DFT results

According to DFT (r2SCAN), YCo2BSi (I4mm) has a phonon-limited resistivity at 300 K of 15.3 μΩ cm.